The (21-34) surface of Ge2TeSe (space group R-3m) was studied in r2SCAN meta-GGA, where its surface energy equals 0.21 J/m².

Within r²SCAN+rVV10, the (100) surface of In2TeS4 (space group I4/m) is found to have a surface energy of 0.39 J/m².

The (201) surface of aluminum telluride (Al2Te3) (space group Cc, monoclinic) was studied in r2SCAN meta-GGA, where its surface energy equals 0.32 J/m².

the Ga2AlAsSe3(201) surface (space group Cm, monoclinic) was studied in r2SCAN meta-GGA (remark: may be polar), where its surface energy equals 0.53 J/m².

Within r²SCAN+rVV10, the (0001) surface of CsHoTe2 (space group R-3m) is found to have a surface energy of 0.46 J/m².

Within r2SCAN meta-GGA, the (103) surface of TbFeB (terbium iron boride) (space group Pnma, orthorhombic) is found to have a surface energy of 1.47 J/m².

Within r2SCAN meta-GGA, the (101) surface of Hf4NbGe4 (hafnium niobium germanide) (space group Pnma, orthorhombic) is found to have a surface energy of 1.72 J/m².

The (100) surface of Au-Pb-Sn compound AuPb2Sn (space group I-42m, tetragonal) was studied in r²SCAN+rVV10, where its surface energy equals 0.61 J/m².